According to r2SCAN+rVV10, a surface Ta atom (bonded to 5 N, and to C of the adsorbate; 0.5 Å below the adsorbate-free surface's top heavy atom) beside reacted CH3F (split into CH3 (on Ta) and F (on Ta)) on distorted, bare (100) slab of cubic TaN (adsorbed at an areal density of 0.65/nm²) (remark: the thin slab distorts; the surface is metastable, as it has a lower form; other products may be lower) has a shortest bond length Ta-N of 2.19 Å, a longest bond length Ta-N of 2.39 Å and a bond length Ta-C (to the adsorbate) of 2.19 Å.